DFT results

SiH3SiH2 at Si-terminated WSi2(112) (tetragonal polymorph) precovered by 4.8 CH3 per nm², in-plane cell area 1.24 nm²
functional: rev-vdW-DF2
remark: the layer rearranges into a higher form than its reference, and a lower one may exist
minimum adsorbate–surface Si–W distance: 2.53 Å
minimum Si-Si bond length between adsorbate and surface: 2.56 Å
minimum adsorbate–surface H–Si distance: 1.68 Å
maximum Si-H bond length within the adsorbate: 1.70 Å
intramolecular Si–Si bond length of the adsorbed species: 2.36 Å